Computed values

| Compound | Space group | Case | Method | Maximum atomic displacement in the host lattice [Å] |
|---|---|---|---|---|
| ordered Hf0.25Zr0.75O2 | Amm2, #38 | neutral O vacancy (V_O) (site 3 of 6), 24-atom host supercell | PBE | 0.096 |